DFT results

rVV10 run on trigonal LaZrSbO6 in P312, N_O center, N doping level: 16.7% finished: cell spin magnetic moment = 1 Bohr magnetons, largest local spin magnetic moment μ_spin = 0.539 Bohr magnetons
TASK run on trigonal Rb2LiRhH6 in P-3m1, neutral Va_Rh center, 60-atom host supercell finished: cell spin magnetic moment = 2.993 Bohr magnetons, largest local spin magnetic moment μ_spin = 0.200 Bohr magnetons
DFT-LDA run on cubic CrSbSe in P213, neutral Se_Cr center, 24-atom host supercell (remark: doubtful: the moment doesn't fit the electron count, so bands are partly filled on this k-mesh) finished: cell spin magnetic moment = 21.34 Bohr magnetons, largest local spin magnetic moment μ_spin = 3.512 Bohr magnetons
r²SCAN run on BaLa2FeS5 in I4/mcm, neutral Ba vacancy, 36-atom cell finished: cell spin magnetic moment = 18 Bohr magnetons, largest local spin magnetic moment μ_spin = 3.507 Bohr magnetons
DFT-LDA run on orthorhombic Li2MnBr4 in Cmmm, Zn_Li center, 1 out of 8 finished: cell spin magnetic moment = 19.01 Bohr magnetons, largest local spin magnetic moment μ_spin = 4.562 Bohr magnetons
AM05 run on scheelite-type yttrium orthovanadate in I41/a, Ge_V center, Ge doping level: 25% finished: cell spin magnetic moment = 1 Bohr magnetons, largest local spin magnetic moment μ_spin = 0.132 Bohr magnetons
GGA-PBEsol run on rhombohedral manganese(II) oxide in R-3m, Ag_Mn center, -3.6% (0001) epitaxial strain, dopant fraction 1/14 finished: cell spin magnetic moment = 4 Bohr magnetons, largest local spin magnetic moment μ_spin = 4.282 Bohr magnetons
GGA-PBEsol run on monoclinic CaLaFeSnO6 in Pc, Cl_O center (site 6 of 6), 1 out of 24 (remark: not the ground state) finished: cell spin magnetic moment = 19 Bohr magnetons, largest local spin magnetic moment μ_spin = 3.814 Bohr magnetons